First-principles data

NiAsS (P21/c); r²SCAN; sulfur 3p occupation number per atom: 4.5; occupied S 3p band center relative to the Fermi level: -4.75 eV